r²SCAN run on C in Fd-3m, no. 227, titanium on a lattice site, q = -1, 1 unpaired spin (remark: rough, as its electronic state depends on the k-points) finished: Ti self-force constant along the softest principal axis = 31.8 eV/Å², on-site force constant of Ti along the intermediate principal axis = 32.5 eV/Å², on-site force constant of Ti along the stiffest direction = 38.8 eV/Å²